First-principles data

Within scalar-relativistic r2SCAN, a single gas-phase pair of neutral Os and Ir atoms (lowest electronic state found) is found to have a highest occupied molecular orbital energy at a separation of 1 Å of -5.42 eV, a highest occupied molecular orbital energy at a separation of 1.1 Å of -4.60 eV, a highest occupied molecular orbital energy at a separation of 1.2 Å of -4.24 eV, a highest occupied molecular orbital energy at a separation of 1.3 Å of -3.39 eV, a highest occupied molecular orbital energy at a separation of 1.4 Å of -3.54 eV and a highest occupied molecular orbital energy at a separation of 1.5 Å of -3.68 eV.
The reaction O-Hf(C5H5)(NMe2)2* + H2O → O-Hf(C5H5)(NMe2)(OH)* + HNMe2 (co-reactant's ligand exchange; following O-H* + HfCp(NMe2)3 → O-Hf(C5H5)(NMe2)2* + HNMe2; the grafted Hf is bonded to two O of the surface) on amorphous InGaZnO4 with 6.9 OH per nm² (1.16 nm² cell) was studied in r2SCAN+rVV10 (remark: one patch of a glass that a learned potential made; the saddle may be that of another motion), where its R(H-N) in the transition-state geometry, new bond equals 2.49 angstrom, its R(Hf-O) in the transition-state geometry, new bond equals 2.32 angstrom, its R(O-H) in the transition-state geometry, bond broken equals 0.97 angstrom, its R(Ga-N) in the transition-state geometry, bond broken equals 1.90 angstrom, its R(Hf-N) in the transition-state geometry, bond broken equals 3.54 angstrom and its lower bound on the imaginary mode frequency at the first-order saddle point equals 218 cm^-1.
Within PBEsol ΔSCF on HSE06 geometries, an Al atom (bonded to 3 N at 1.89 to 1.95 Å; 1.8 Å from the defect's centre; 5.8 Å into the Al0.25Ga0.75N from the interface at the metal face (0001) of Al0.25Ga0.75N) at an N vacancy (charge 0; spin moment 1 μB; 5.8 Å into the Al0.25Ga0.75N from the interface at the N face (000-1) of Al0.25Ga0.75N) in a stack of Si3N4 on the polar faces of Al0.25Ga0.75N (remark: atoms' shifts narrowly missed their lab check; one small model of the interface; the mean of any spin-split line; the frozen core made Al's shifts 12% off in test molecules) is found to have a XPS binding-energy shift of Al 2p from the same atom's defect-free value of 0.02 eV.
Within r2SCAN molecular dynamics, the recoil ejection of CuH from the surface of copper (111) (clean starting surface, added hydrogen coverage 9.1 nm⁻²) (kick along the outward normal to the group CuH as a whole with ligands that it shared with its neighbours, which has 9 Cu-Cu, 1 Cu-H and 2 H-Cu bonds to the surface and whose Cu lies 0.93 Å below the highest atom, 0.66 nm² cell at 0 K) (remark: this method missed its lab check on differences between elements' cohesive energies; it passes close to another atom) is found to have a threshold recoil energy (at which the Cu leaves as Cu) of 5.30 eV.
the reaction Hf(NH)Cl4* → Hf(HCl)NCl3* on Hf/N-terminated HfN(100) was studied in harmonic transition-state theory on rev-vdW-DF2 (remark: this method missed its lab check on barriers; a lower path, on which other bonds change too, may exist; only an estimate, as no saddle converged), where its log₁₀ of the forward rate constant k$_f$ (s⁻¹) at 200 °C equals -23.7, its log₁₀ of the forward rate constant k$_f$ (s⁻¹) at 300 °C equals -17.0, its log₁₀ of the forward rate constant k$_f$ (s⁻¹) at 400 °C equals -12.2 and its decadic logarithm of the backward rate coefficient in s⁻¹ at 300 °C equals 1.9.
Within harmonic transition-state theory on r2SCAN+rVV10//rev-vdW-DF2, the reaction NiCp2* + H* → Ni(Cp)* + CpH* on Al-terminated Ni2Al3(10-11) (remark: the same calculation in rev-vdW-DF2 missed its lab check on barriers; may include the slab's own magnetism; the path may rise further; only an estimate, as no saddle converged) is found to have a log10 of the forward rate constant in s⁻¹ at 200 °C, per site at unit coverages of -5.4, a log10 of the forward rate constant in s⁻¹ at 300 °C, per site at unit coverages of -2.1, a log10 of the forward rate constant in s⁻¹ at 400 °C, per site at unit coverages of 0.2 and a base-10 logarithm of the per-site reverse rate constant in s⁻¹ at 300 °C and unit coverages of -28.7.
Within r2SCAN-D4//ωB97X-D3(BJ), the reactant complex of the gas-phase abstraction Mo((CH3)3CN)2Cl2 + OH → Mo(CH3C(CH2)(CH3)N)((CH3)3CN)Cl2 + H2O (doublet) (remark: not checked against measurements) is found to have a ΔH(298 K) relative to separated reactants of -146.0 kJ mol⁻¹.
Within PBEsol ΔSCF on r2SCAN geometries, the indium–sulfur complex (In$_{\mathrm{Ge}}$–S$_{\mathrm{Ge}}$) in Ge (at the measured lattice, charge +1, atom: In with 3 Ge at 2.56 Å and 1 S at 2.68 Å, part of the defect) (remark: such values missed their lab check, which had only other elements; one k-point can split like atoms by about 0.3 eV; less sure, as charge may have moved towards the hole) is found to have a ΔE$_B$(In 3d) relative to In_Ge (q = -1) of 0.89 eV.
The band of the antisymmetric C-H stretch of CH2 bonded to C and N (3 modes per cell) at the reacting site after the step Si-H* + Hf(NEt2)4 → Si-Hf(NEt2)3* + HNEt2 on 2×1-reconstructed (100) face of silicon with one hydrogen atom chemisorbed on every dimer atom (1.2 nm² cell) was studied in DFT-PBEsol (remark: the product may have lower forms), where its mean length of the bonds involved in the stretch equals 1.113 angstrom.
a one-monolayer-thick NbOI$_2$ nanosheet adopting the NbOI$_2$ structure type (at +4% strain along the metal-oxygen chain axis with the other axis held, relaxed from a polar start) was studied in DFT-PBEsol (remark: not checked against measurements), where its 2D stress component parallel to the metal–oxygen chains, tensile positive equals 2.61 N/m and its in-plane 2D stress along the halogen-bridged direction (positive = tensile) equals 0.22 N/m.
Within rev-vdW-DF2, an ordered monolayer of the carboxylic acid C13H26O2 (R-COOH → RCOO* + ½ H2, R = dodecyl) on clean Re(0001) (5.08 molecules per nm², 1 per cell) (remark: this kind of calculation missed its lab check) is found to have a monolayer thickness (top atom of the uncoated surface to top atom of the molecules, excluding H) of 15.8 angstrom.
Within DFT-r2SCAN, ZnTe(111) in F$\bar{4}$3m (21.2 Å slab, relaxed in the 1×1 cell, cut between atomic planes 2.65 Å apart, with Zn outermost on one side and Te on the other) (remark: may depend on the slab's thickness; on a k-mesh that may miss the band edges) is found to have a calculated band gap E$_g$ of the slab (surface states included) of 0.00 eV.
the aqueous oxidation of the Ge-H bond of GeH$_2$(SiH$_3$)-H (a SiGe cluster model) by H$_2$O$_2$ with NH$_3$ (3 further explicit waters, etchant at 1 mol/L, its parts already together, one-step oxidation) was studied in r2SCAN-D4/SMD//B3LYP-D4 (remark: this method missed its lab check; B3LYP-D4 and ωB97M-V disagree, so the saddle may be misplaced; ωB97M-V's barriers for Ge and SiGe are far above those from measured etch rates), where its activation free energy at 25 °C (largest rise from the reactants or any earlier minimum) equals 96.7 kJ mol⁻¹ and its log10 k (Eyring, per bond, k in s⁻¹, 25 °C, 1 M preassociated etchant) equals -4.1.
gaseous SeS (name: selenium monosulfide) was studied in binary-encounter-Bethe (BEB) theory on Hartree-Fock orbitals with an ωB97M-V threshold (remark: this method missed its lab check), where its peak total electron-impact ionisation cross-section equals 7.84 Å².
A Zn atom (bonded to 5 O at 2.00 to 2.31 Å) in amorphous InGaZnO_x (In/Ga/Zn molar ratio 1/4/1) (defect-free, quenched sample 3) was studied in HSE06 on r2SCAN geometries (remark: such values missed their lab check; a learned potential made the glass), where its ⁶⁷Zn C_Q equals 27.1 MHz.
Within PBEsol on HSE06 geometries, Re on Si's site in β-Si3N4 in P63/m (charge 0, spin 1/2, about Cs symmetry, nucleus: Si with 4 N at 1.72 to 1.73 Å, 5.28 Å from the atom with the most spin, mean of 2 alike) (remark: the isotropic part lacks core polarization) is found to have a ²⁹Si isotropic hyperfine coupling constant of -3.65 MHz and a ²⁹Si anisotropic hyperfine parameter b (with A∥ = a + 2b) of -0.36 MHz.
Within optB88-vdW//rev-vdW-DF2, the reaction Ru(cymene)(tmm)* → Ru(cyclo[C(C(CH3)2)CHCHC(CH3)CHCH])(tmm)* + H* on Ru(0001) precovered with 7.5 CO per nm² (1.59 nm² cell, cymene: p-cymene, tmm: trimethylenemethane) (remark: the same calculation in rev-vdW-DF2 missed its lab check on clean surfaces' barriers; the barrier may be far too high, as the path may not begin at the reactant's lowest pose) is found to have an activation energy from the adsorbed reactant of 1.10 eV and a ΔE$_{TS}$ relative to the clean surface (gas-phase reference for both) of 0.71 eV.
Within LDA on r2SCAN+rVV10 geometries, a short-circuited Mo(110)/Hf$_{0.5}$Zr$_{0.5}$O$_2$(001)/Mo(110) capacitor with a polar Pca2_1 film (8 cation planes thick, ordered alloy, bcc Mo strained to fit the film, abrupt single-domain model, polarization counted from cubic fluorite, with 1/2 F added for each outermost cation at its top interface, polarized away from the top interface) (remark: not checked against measurements) is found to have an out-of-plane electric field E$_{film}$ (negative if opposed to the polarization P) of 1.3 MV/cm.
The ligand transfer O* + NbF5 → O-NbF4* + F*, which hands F to a top In atom (originally bonded to 5 O) on clean In$_2$O$_3$(111), bixbyite (D5_3) structure (1.78 nm² cell) was studied in rev-vdW-DF2//r2SCAN+rVV10 (remark: not checked against measurements; a halogen has also taken the site of a surface O; includes a rearrangement of the surface), where its product energy with respect to the separated reactants equals -1.55 eV.
A hydrogen interstitial in zircon (ZrSiO$_4$) (net spin 1 μB at charge 0 and 0 μB at charge -1, in a metastable form at charge 0) was studied in DFT-r2SCAN (remark: one charge is never the lowest (negative U); one vibration describes it poorly; such values missed their lab check), where its Huang-Rhys parameter for charge state 0, from the relaxed geometry of charge state -1 equals 37, its effective vibrational quantum ħΩ at charge 0 along the generalized coordinate Q between charge states 0 and -1 equals 42 meV, its Huang-Rhys parameter for charge state -1, from the relaxed geometry of charge state 0 equals 40, its effective vibrational quantum ħΩ at charge -1 along the generalized coordinate Q between charge states 0 and -1 equals 53 meV and its luminescence band width at 0 K for capture of a hole by the defect with charge -1 equals 0.62 eV.
Within DFT-r2SCAN, a Zn atom (bonded to 4 O at 1.90 to 2.00 Å) in amorphous Ga-Zn oxide (Ga:Zn = 2:1) (defect-free, quenched sample 5) (remark: such values missed their lab check; a learned potential made the glass) is found to have a ⁶⁷Zn C_Q of -12.6 MHz and an electric-field-gradient (EFG) asymmetry η of 0.54.
Within DFT-HSE06, vanadium (V, which isn't a vacancy) on Ge's site in α-quartz GeO2 in P3121 (remark: this method missed its lab check on levels) is found to have a ZPL energy for hole capture by the 0 charge state of 3.30 eV, a Franck-Condon shift d$_{FC}$ for capture of a hole by a center of charge 0 of 1.16 eV, an average phonon energy for hole capture in charge state 0 of 98 meV, a lower bound on the electron–phonon coupling strength (Huang–Rhys S) for hole capture at defect charge 0 of 11.9, a classical barrier height E$_b$ for nonradiative h⁺ capture at q = 0 of 0.99 eV and a photoluminescence peak energy for radiative recombination of a valence-band hole with the defect in charge state 0 of 2.14 eV.
Within rev-vdW-DF2, H$_2$* dissociation to 2 H* on Al$_3$Sc(111) (Al/Sc termination, 4.3 N(CH$_3$)$_2$/nm² precoverage) (1.16 nm² cell) is found to have a breaking H–H bond length in the transition state of 1.10 angstrom, a modulus of the imaginary harmonic frequency of the transition structure on a rigid slab of 1034 cm^-1, a net Bader charge of the adsorbate at the transition state of -0.77 e and a ZPE correction to E$_a$,fwd of -0.11 eV.
Within RPBE//rev-vdW-DF2, the reaction SiI$_3$OC(CH$_3$)(CHC(CH$_3$)(O))* → SiI$_2$OC(CH$_3$)(CHC(CH$_3$)(O))* + I* on Ni/Si-terminated NiSi(010) (axes b < a < c) (remark: a lower, chelated state may have been missed; the barrier may be too low, as DFT didn't follow the whole path; it probably has a faster way to split; may include a sideways shift of the top layer, which this method favours) is found to have an activation energy from the adsorbed reactant of 0.36 eV.